Calculated properties

We ran DFT-HSE06 on rhombohedral Cd₂Zn₂S₃Se (R3m) and found that its calculated lowest direct bandgap is 2.204 eV. We ran HSE06@PBE on Hf3Si3N8 (R3) (+3% biaxial strain in the (0001) plane) and found that its calculated lowest direct bandgap is 3.996 eV. We ran HSE06+D3(BJ) on triclinic C₁₀H₆S₂ (P1̄) (under 2 GPa pressure) and found that its calculated lowest direct bandgap is 2.895 eV. We ran vdW-DF2 on CdI2-type silicon(IV) sulfide (P3̄m1) and found that its calculated lowest direct bandgap is 1.931 eV.